First-principles data

We ran r²SCAN on TaRuNiSi₃ in R3m and found that its formation enthalpy is -0.36 eV atom⁻¹. When Ti2PdNiSi4 in Pm is calculated with LDA (remark: doubtful: it includes the strain energy of another functional's geometry), the formation enthalpy is -0.52 eV atom⁻¹.